Formula  Space group  Method  Absolute local spin moment on Fe including SOC [μ_B]  net μ_spin (SOC) [μB per formula unit]
FePt12Cu3  P4/mmm, tetragonal  r2SCAN meta-GGA  3.54  4.61